First-principles data

PBEsol predicts that Sc-doped wurtzite AlN with Sc on 8.33% of cation sites ((0001) film at 0% biaxial strain, one quasi-random Al44Sc4N48 cell, lowest unconstrained path found for polarization reversal in 48 formula units) (remark: not checked against measurements) has a polarisation switching barrier of 81.6 meV per formula unit. HISS predicts that a C dopant on a Si site (C$_{Si}$) in α-quartz silica (P3$_{2}$21) (net spin 1 μB at charge +1 and 0 μB at charge 0) (remark: this method missed its lab check) has a donor level (+/0) above E$_{v}$ of 1.46 eV and a donor level (+/0) below E$_{c}$ of 7.52 eV. detailed balance with unit sticking on rev-vdW-DF2 gives Al(N(CH3)2)3 adsorbed on Al-terminated γ-TiAl(110) (remark: this method missed its lab check on binding energies) a log10(k$_{des}$/s⁻¹) at 200 °C of -8.3, a log10(k$_{des}$/s⁻¹) at 300 °C of -3.5 and a log10(k$_{des}$/s⁻¹) at 400 °C of -0.1. r2SCAN on r2SCAN+rVV10 geometries predicts that a C atom (in C6H6N; bonded to H and 2 C; one of 2 alike) of the adsorbed product of the step aniline → NHPh* + H* (aniline dissociates at a bond to H) on bare Co(0001) slab (coverage 1.19 per nm²) (remark: the product may have lower forms) has a ground-state partial charge on C from Bader analysis of -0.16 e, a Bader charge of C with the core hole (hole charge included) of -1.24 e and a number of electrons gained by the adsorbate on core-hole formation from Bader analysis, which overestimates the charge transfer of 0.80. r²SCAN gives non-polar orthorhombic (Pbcn) Hf0.5Zr0.5O2 with Sc on 6.25% of the cation sites and compensating vacancies on 1.56% of the O sites (stress-free, one quasi-random Hf15Zr15Sc2O63 cell) (remark: not checked against measurements) a min(a$_{pc}$, b$_{pc}$, c$_{pc}$) of 4.951 angstrom, a pseudocubic lattice parameter b$_{pc}$, with a$_{pc}$ ≤ b$_{pc}$ ≤ c$_{pc}$ of 5.231 angstrom and a max(a$_{pc}$, b$_{pc}$, c$_{pc}$) of 5.715 angstrom. r²SCAN predicts that germanium interstitial in amorphous Si$_{3}$N$_{4}$ (Fermi level at mid-gap) (remark: not checked against measurements; a learned potential made the glass; no lower charge was tried; the guest binds to a flaw of the glass in some cells) has a q of the most stable charge state of 0.00 e. r²SCAN predicts that a Ga atom (with a share of the trapped electrons; neighbours O at 1.89, 1.90 and 1.92 Å; nearest metal Ga at 2.50 Å; 1.72 Å from the defect) at an O vacancy (charge 0; the missing O was bonded to 3 Ga; nearest metals Ga at 1.5 Å, Ga at 1.7 Å, Ga at 2.5 Å, In at 3.0 Å and Ga at 3.3 Å) in a-In-Ga-O (cation ratio In:Ga = 1:1) (remark: such values missed their lab check; a learned potential made the glass) has a ⁷¹Ga quadrupole coupling constant (C_Q) of 14.6 MHz and an asymmetry parameter η of the electric field gradient tensor of 0.79. rev-vdW-DF2 predicts that the reaction Al(hfac)* → Al* + hfac* on Rh(111) (hfac: hexafluoroacetylacetonate) (remark: this method missed its lab check) has a forward activation barrier from the adsorbed reactant of 1.45 eV. rev-vdW-DF2 gives MoCp2Cl2 adsorbed on Mo(110) (remark: some starts fell apart, so it may be short-lived) a ZPE change on adsorption of -0.24 eV, a q$_{ads}$ (Bader) of -1.68 e, a work function change upon adsorption at one adsorbate per 1.75 nm² of -0.89 eV and a largest harmonic frequency of the adsorbed species of 3154 cm-1. r2SCAN+rVV10 predicts that one NH3 molecule in amorphous SiBCN with 8% H (modelled as Si28B24N54C8H10) (at one cell's bottleneck, in a ring of 3 Si, 4 B, 1 C and 6 N atoms, centred 1.67 Å from the nearest atom of the undisturbed glass, closest contact H to N 1.84 Å, at the transition state) (remark: the glass is a bond-switching model; for the intact gas, which may also react with the glass; a lower path may be missing) has a 7th highest harmonic vibrational wavenumber of the guest in the rigid glass of 650 cm-1, a 8th highest harmonic vibrational wavenumber of the guest in the rigid glass of 580 cm-1, a 9th highest harmonic vibrational wavenumber of the guest in the rigid glass of 460 cm-1, a 10th highest harmonic vibrational wavenumber of the guest in the rigid glass of 410 cm-1 and a 11th highest harmonic vibrational wavenumber of the guest in the rigid glass of 310 cm-1. HSE06 on r2SCAN geometries gives In substituting for Ga at a mixed (a+c) threading dislocation in GaN (gallium nitride) (P6$_{3}$mc) (Burgers vector 1/3⟨11-23⟩, line along [0001], glide plane (1-100), lowest core structure found, one defect per 10.4 Å of line) (remark: not checked against measurements) a most stable charge state at the dislocation core with the Fermi level at mid-gap of 0.00 e and an equilibrium charge state q in the bulk for E$_{F}$ = E$_{VBM}$ + E$_{g}$/2 of 0.00 e. PBEsol at r2SCAN's lattice predicts that a Si–B defect pair (Si$_{N}$–B$_{Si}$) in beta-silicon nitride (charge +1, C1 symmetry) has an average distance between the defect B atom and 3 neighboring N atoms of 1.523 angstrom. PBE0-D3(BJ) predicts that the gas-phase reaction SiCl4 + H2O → SiCl3(OH) + HCl (remark: not checked against measurements; the barrier from the reactants' complex may be much higher) has a ΔH^‡ at 298 K for one step, referenced to isolated reactants of 81.1 kJ/mol and an activation entropy ΔS‡ at 298 K and 1 bar, elementary step, referenced to the isolated reactants of -135 J/(mol K). transition-state theory on r2SCAN+rVV10 gives the reaction [C4H7O]* + Mo(NtBu)2(NMe2)2 → NMe2* + [C4H7O]Mo(NtBu)2(NMe2)* (Mo(NtBu)2(NMe2)2 = bis(tert-butylimido)bis(dimethylamido)molybdenum) at a full inhibitor layer of butanal (bound by butanal → C4H7O* + ½ H2; 5.6 per nm²) on TiN(100) (clean surface) (1.78 nm² cell, gas at 10 Pa) (remark: not checked against measurements; from a constrained structure, not a true saddle; its electronic state is in doubt; the final products' energy is unknown; with estimated vibrations) a lg(r$_{net}$ / s⁻¹) per site, competing pathways excluded, T = 150 °C of -67.5, a lg(r$_{net}$ / s⁻¹) per site, competing pathways excluded, T = 250 °C of -56.0 and a lg(r$_{net}$ / s⁻¹) per site, competing pathways excluded, T = 350 °C of -48.2. harmonic transition-state theory on r2SCAN+rVV10//rev-vdW-DF2 predicts that the surface reaction SiClOH_ads → SiOH_ads + Cl_ads on tetragonal MoSi$_{2}$(110) terminated by both Mo and Si atoms (remark: the same calculation in rev-vdW-DF2 missed its lab check on barriers) has a decadic logarithm of the forward rate coefficient in s⁻¹ at 200 °C of 13.0, a decadic logarithm of the forward rate coefficient in s⁻¹ at 300 °C of 13.0, a decadic logarithm of the forward rate coefficient in s⁻¹ at 400 °C of 12.9 and a 300 °C reverse rate constant per site at unit coverages, log10(k/s⁻¹) of 10.4. ωB97X-D3(BJ) predicts that the ZrF$_{3}$···SiH$_{3}$F product complex formed by gas-phase abstraction from ZrF$_{4}$ by SiH$_{3}$ (doublet) has an entropy relative to the separated reactants at 298 K and 1 bar of -117.4 J/(mol K), a Hirshfeld fragment charge (first reactant) of -0.27 e and a summed atomic spin populations Σρ_spin of the reactant 1 fragment of 0.99. optB86b-vdW on r2SCAN geometries predicts that a Zn dopant on an Al site (Zn$_{Al}$) in Al$_{3}$Sc (scandium trialuminide) (Pm$\bar{3}$m) (rich limits set by the pure elements or spontaneous vacancies, ignoring other compounds) (remark: not checked against measurements) has a defect formation energy of dissolved Zn, Al-rich chemical potentials, bulk Zn reference of 0.03 eV and a defect formation energy of dissolved Zn, Sc-rich chemical potentials, bulk Zn reference of -0.61 eV. LDA predicts that silicon-alloyed rutile TiO$_{2}$ containing 1 Si in place of Ti per 8 formula units ((110) film clamped to the lattice of MoO2, space group Cm, the ideal rutile cell's axes a ≤ b, single domain at 0 K and fixed strain) (remark: the same calculation in r2SCAN+rVV10 missed its lab check; for one orientation of the dopants; the cell is polar, so this may be a frozen ferroelectric's response; undoped rutile TiO2 comes out much too soft) has a minimum eigenvalue of the total (electronic + ionic) dielectric tensor of 38.4, a middle eigenvalue of the static dielectric tensor of 61.0 and a largest principal component of the total (electronic + ionic) static dielectric tensor of 69.6. PBEsol ΔSCF on r2SCAN+rVV10 geometries predicts that a surface Ni atom (bonded to 6 Al and 4 Ni, and to Mo of the adsorbate; 0.2 Å below the adsorbate-free surface's top heavy atom) beside reacted MoOCl4 (split into Cl3MoO (on Al and Ni) and Cl (on Al and Ni)) on bare NiAl(110) (coverage 1.08 per nm²) (remark: its lab check passed, but had no case like this; other products may be lower) has a BE(Ni 2p3/2) relative to the Fermi edge with single-line experimental calibration of 853.30 eV and a XPS chemical shift of Ni 2p3/2 from the substrate component of 0.43 eV. r2SCAN + SOC + Boltzmann transport with a constant mean free path predicts that Mg2Ir5AlB2 (P4/mbm) (r2SCAN structure) (remark: the same calculation in r2SCAN missed its lab check; so anisotropic that a polycrystal's value can lie far from the mean) has an apparent carrier concentration from the magnitude of the mean Hall coefficient at 295 K of 2.31 ×10²² cm⁻³ and a ratio of Hall mobility to mean free path (in nm) at 295 K of 1.49 cm²/(V s). a collision-limit estimate on ωB97M(2)//PBE0-D3(BJ) predicts that the gas-phase reaction Te(OtBu)2 → Te(OtBu) + OtBu (remark: not checked against measurements) has a maximum possible log10 k∞ at 200 °C, k∞ in s⁻¹ of -7.5, a maximum possible log10 k∞ at 300 °C, k∞ in s⁻¹ of -2.6 and a maximum possible log10 k∞ at 400 °C, k∞ in s⁻¹ of 0.8. harmonic transition-state theory on RPBE//rev-vdW-DF2 predicts that the reaction NiCp2* + O* → Ni(cyclo[CCHCHCHCH])(Cp)* + OH* on Ni(111) has a log10 of the forward rate constant in s⁻¹ at 200 °C, per site at unit coverages of 0.3, a log10 of the forward rate constant in s⁻¹ at 300 °C, per site at unit coverages of 2.5, a log10 of the forward rate constant in s⁻¹ at 400 °C, per site at unit coverages of 4.0 and a 300 °C reverse rate constant per site at unit coverages, log10(k/s⁻¹) of -5.6. PBE0-D3(BJ)//ωB97X-D3(BJ) predicts that the reaction FeCl$_{3}$(g) → FeCl$_{2}$(g) + Cl(g) (remark: not checked against measurements) has a bond cleavage energy at 0 K of 2.39 eV. PBEsol predicts that AlN (wurtzite), Sr content 4.17% and Hf content 4.17% of cation sites (stress-free, one quasi-random Al44Sr2Hf2N48 cell) (remark: the same calculation in r2SCAN+rVV10 missed its lab check) has a square of the thickness-mode electromechanical coupling factor k$_{t}$ of 9.2 %. optB88-vdW//r2SCAN+rVV10 predicts that an inhibitor layer of (dimethylamino)trimethylsilane (bound by SiMe3(NMe2) + H* → SiC3H9* + C2H7N) on wurtzite-phase ZnO(0001) hydroxylated to a coverage of 5.6 bridge-bonded OH per nm² (1.44 nm² cell) (remark: r2SCAN+rVV10 missed its lab check on layers' densities and losses; this layer may not form) has an incremental reaction energy per molecule from 0 to 0.7 molecules per nm² of -1.02 eV, an incremental reaction energy per molecule from 0.7 to 1.4 molecules per nm² of -1.10 eV, an incremental reaction energy per molecule from 1.4 to 2.1 molecules per nm² of -1.21 eV, an incremental reaction energy per molecule from 2.1 to 2.8 molecules per nm² of -1.30 eV and an incremental reaction energy per molecule from 2.8 to 3.5 molecules per nm² of 0.74 eV. transition-state theory on HSE06-D3(BJ)//r2SCAN+rVV10 gives the reaction O-H* + Hf(MeCp)2Me(OMe) → O-Hf(MeCp)2(OMe)* + CH4 (Hf(MeCp)2Me(OMe) = methoxo(methyl)bis(methylcyclopentadienyl)hafnium) at a full inhibitor layer of butylphosphonic acid (bound by BuPO3H2 + OH* → PC4H10O3* + H2O; 3.3 per nm²) on a-HfO$_{2}$ (6.7 OH/nm²) (1.19 nm² cell, gas at 10 Pa) (remark: not checked against measurements; a spectator ligand has slipped on or left its metal; an unconfirmed saddle; one patch of a glass that a learned potential made; the separated products may be too high; with estimated vibrations) a lg(r$_{net}$ / s⁻¹) per site, competing pathways excluded, T = 150 °C of -25.3, a lg(r$_{net}$ / s⁻¹) per site, competing pathways excluded, T = 250 °C of -21.4 and a lg(r$_{net}$ / s⁻¹) per site, competing pathways excluded, T = 350 °C of -18.7. PBEsol on HSE06 geometries predicts that Cu on Si's site in 4H-SiC (P63mc) (4H polytype, charge 0, spin 3/2, on the hexagonal site of Si, about C3v symmetry, nucleus: Si with 4 C at 1.86 to 1.89 Å, 3.09 Å from the atom with the most spin, mean of 6 alike) has a net spin within the atom's Voronoi cell of 0.018 electrons. r2SCAN+rVV10 on rescaled r2SCAN geometries gives N trapped at a vacancy of Ti in TiAl3 (I4/mmm) (N next to 4 Al and 1 Ti) (remark: not checked against measurements) an interstitial N–vacancy binding energy without zero-point correction (positive = attractive) of 0.15 eV and an energy released when the vacancy captures an interstitial N atom (positive if exothermic, with r²SCAN zero-point correction) of 0.16 eV. r2SCAN-D4/SMD//B3LYP-D4 with no outer waters gives the aqueous conversion of [NbO(O2)2(H2O)2]⁻ (roughly pentagonal bipyramidal, singlet, ligand bound by 4 O) to [Nb(O2)2(OH)2]⁻ (pentagonal pyramidal, singlet, ligand bound by 4 O) (balanced by liquid water; ligand, in any protonation state: peroxide) (remark: not checked against measurements) a ΔG⦵ at 25 °C of -11.8 kJ/mol. r2SCAN-D4//ωB97X-D3(BJ) gives the gas-phase ion-pair formation e⁻ + CoCl2(NHMe2) → CoCl(NHMe2)⁺ + Cl⁻ + e⁻ (remark: not checked against measurements) a thermochemical threshold at 0 K of 7.37 eV. dielectric-dependent range-separated hybrid r2SCAN predicts that V_Se in free-standing monolayer 1T-PtSe$_{2}$ (remark: such values missed their lab check) has a donor level (+/0) above E$_{v}$ of 0.58 eV, a donor level (+/0) below E$_{c}$ of 1.89 eV, a (+1/0) charge transition level relative to the vacuum level of -5.86 eV, an acceptor level (0/−) above E$_{v}$ of 1.86 eV, an acceptor level (0/−) below E$_{c}$ of 0.61 eV and a (0/-1) charge transition level relative to the vacuum level of -4.58 eV. LAK on r2SCAN geometries predicts that an O atom (bonded to 1 In and 3 Zn; 2.57 Å from the defect) at an O vacancy (charge 0; the missing O was bonded to 2 In and 2 Zn; nearest metals In at 1.4 Å, Zn at 2.2 Å, Zn at 2.6 Å, Zn at 2.6 Å and In at 2.7 Å) in amorphous mixed oxide of indium, gallium and zinc in the atomic proportions 5:1:6 (remark: such values missed their lab check; a learned potential made the glass) has a ¹⁷O quadrupole coupling constant (C_Q) of -1.47 MHz.